crystal; symmetry; case; functional; remark; sole stable charge state [e]
orthorhombic ZrPbO₃; -; Naᵢ; HSE06; "a lower state may be missing; the carriers may be the host's own; a further charge may be stable; this method missed its lab check"; 1
ordered Mg₀.₁₂₅Zn₀.₈₇₅Se; F4̄3m; Te_Se, ordered-alloy host, Wyckoff position 16e, coordinated by 4 Zn atoms (mean bond length 2.47 Å); r2SCAN with HSE06 band edges; -; 0.00